At the r²SCAN level, Rb4HfO4 (rubidium hafnium oxide) in P-1, no. 2 shows a formation energy per atom of -2.22 eV per atom.
According to r²SCAN, the (311) surface plane of Ti4Zn2O (titanium zinc oxide) in Fd-3m, no. 227 has a γ_surf of 1.98 J m-2.
According to r²SCAN, the Sm-Cu-Ag compound SmCu4Ag in F-43m, no. 216 has a r2SCAN electron-phonon resistivity at 300 K in the lowest-resistivity direction, including any SOC correction of 29.19 uOhm cm.
According to PBEsol, the (310) surface plane of V-Zn compound V3Zn in Pm-3n, no. 223 has a γ_surf of 2.55 J m-2.
At the r2SCAN+U level, NbVO4 (niobium vanadium oxide) in C2/m, no. 12 shows a min ω_opt(Γ) of 105 cm⁻¹.
According to HSE06, SbO5P in C2/c, no. 15 has a theoretical band gap of 4.90 eV.
According to r²SCAN, MgBeTe2 in Pna21 has a volume per atom of 27.8 A^3/atom.
According to r2SCAN+rVV10, AlSb in F-43m (temperature: 600) has a r2SCAN Boltzmann-transport lattice thermal conductivity κl along the best-conducting direction at 600 K of 22.84 W/mK, an average lattice thermal conductivity κL at 600 K without isotope scattering (Boltzmann transport equation, r2SCAN) of 23.18 W/mK, a four-phonon scattering rate of heat-carrying phonons normalized to their total rate at 600 K (Boltzmann equation, r2SCAN functional) of 32.7 %, a phonon mean-free-path at a normalised accumulated thermal conductivity of 0.5 at 600 K (Peierls–Boltzmann equation, r²SCAN) of 140.2 nm, a BTE-calculated LTC along the a axis at 600 K using r2SCAN of 22.84 W/mK and a κph(600 K) parallel to b from the Peierls–Boltzmann equation at the r²SCAN level of 22.84 W/mK.
According to r2SCAN+rVV10, Nb3SiTe6 in Pnma, no. 62 has a formation energy per atom of -0.56 eV per atom.
At the r²SCAN level, In5P3S3 in Cm, no. 8 (temperature: 300) shows a c-axis κ_lat at 300 K from first-principles Boltzmann transport (r²SCAN) of 10.38 W/mK.
According to r2SCAN+rVV10, Li5YS4 (lithium yttrium sulfide) in Immm, no. 71 has a BTE-calculated LTC along the a axis at 300 K using r2SCAN of 7.16 W/mK, a κph(300 K) parallel to b from the Peierls–Boltzmann equation at the r²SCAN level of 3.96 W/mK, a c-axis κ_lat at 300 K from first-principles Boltzmann transport (r²SCAN) of 3.74 W/mK, a phonon mean-free-path at a normalised accumulated thermal conductivity of 0.5 at 300 K (Peierls–Boltzmann equation, r²SCAN) of 25.3 nm, an average lattice thermal conductivity κL at 300 K without isotope scattering (Boltzmann transport equation, r2SCAN) of 5.01 W/mK and a four-phonon scattering rate of heat-carrying phonons normalized to their total rate at 300 K (Boltzmann equation, r2SCAN functional) of 8.1 %.
According to r2SCAN+DMFT at 600 K with no U on the anions, Ruddlesden-Popper FeSr2O4 has a DMFT optical spectral weight below 0.5 eV relative to band theory of 26 %, a visible light transmittance of a 10 nm film (DMFT) of 60.8 %, a fraction of incident solar energy absorbed by the flat metal surface in DMFT of 76 %, an α_DMFT(λ = 633 nm) of 23.5 per μm, a 633 nm optical reflectivity within DMFT of 27 % and a PM-phase bandgap Eg in the DMFT calculation of optical spectra of 0.0 eV.